First-principles data

Task: estimate the DFT (r2SCAN) result for GdAl4C4 [P-3m1].
Answer: net moment 0.70 μB per atom

Q: What does DFT (r2SCAN) give for HfRhAu [P4/nmm]?
A: The net moment is 0.00 μB per atom.

Q: What does DFT (r2SCAN) give for Be6CN3 [R-3m]?
A: The net moment is 0.00 μB per atom.

Task: estimate the DFT (r2SCAN) result for V2AlB6 [R-3m].
Answer: net moment 0.00 μB per atom

Q: What does DFT (PBE) give for SmRhIn [P-62m] (remark: 4f moments left out)?
A: The net moment is 0.00 μB per atom.

Task: estimate the DFT (r2SCAN) result for Ni2PtP6 [P21].
Answer: net moment 0.00 μB per atom

Q: What does DFT (r2SCAN) give for BaAu2Zn3 [Cmcm]?
A: The net moment is 0.00 μB per atom.

Task: estimate the DFT (r2SCAN) result for TiCr2 [Fd-3m].
Answer: net moment 0.00 μB per atom

Task: estimate the DFT (r2SCAN) result for Mn2Ir [I41/amd].
Answer: net moment 0.00 μB per atom

Q: What does DFT (r2SCAN) give for BaAl2S4 [Ama2]?
A: The net moment is 0.00 μB per atom.

Task: estimate the HSEsol result for KHgSb [P63/mmc].
Answer: net moment 0.00 μB per atom

Task: estimate the DFT (r2SCAN) result for ThSe [Fm-3m].
Answer: net moment 0.00 μB per atom

Q: What does DFT (r2SCAN) give for Ag3Sb [Fm-3m]?
A: The net moment is 0.00 μB per atom.

Task: estimate the r2SCAN+U result for Sr2TiMoO6 [I4/m].
Answer: net moment 0.00 μB per atom

Task: estimate the DFT (r2SCAN) result for LiU3O8 [Amm2].
Answer: net moment 0.00 μB per atom

Task: estimate the DFT (r2SCAN) result for KInO2 [R-3m].
Answer: net moment 0.00 μB per atom

Task: estimate the r2SCAN+rVV10 result for Ni2Mn3V3O12 [R3].
Answer: net moment 0.60 μB per atom

Q: What does r2SCAN+rVV10 give for NiCr2Se4 [C2/m]?
A: The net moment is 0.00 μB per atom.

Q: What does r2SCAN+rVV10 give for RbAg2NbS4 [C2]?
A: The net moment is 0.00 μB per atom.

Q: What does r2SCAN+U give for Fe2TiO4 [C2/c]?
A: The net moment is 0.00 μB per atom.
Measurements on Fe2TiO4 (ulvöspinel, Fd-3m) find a saturation moment per atom of 0.029 μB (in a saturating field, approximate; weak net moment of a nominal antiferromagnet).

Task: estimate the r2SCAN+rVV10 result for TmAgTe2 [I-42d] (remark: 4f moments left out).
Answer: net moment 0.00 μB per atom

Task: estimate the r2SCAN+rVV10 result for Ta4Mo4NiSe [P4/nmm].
Answer: net moment 0.00 μB per atom

Q: What does DFT (r2SCAN) give for AuNbS2 [P-6m2]?
A: The net moment is 0.00 μB per atom.

Task: estimate the DFT (r2SCAN) result for K2SiP2 [Ibam].
Answer: net moment 0.00 μB per atom